r²SCAN run on lithium scandium niobium carbide LiSc2NbC2 (R-3m) finished: volume = 16 Å³ per atom
G₀W₀@HSE06 run on intermetallic NaBaBi (P-62m), start: HSE06 finished: smallest direct quasiparticle gap from G0W0 on top of HSE06 = 1.30 eV, minimum direct gap minus fundamental gap (G0W0 on HSE06) = 0.00 eV